{"formula": "CdBeO2", "sg": "Pna21", "xc": "DFT-r2SCAN", "calculated electronic band gap [eV]": 1.91}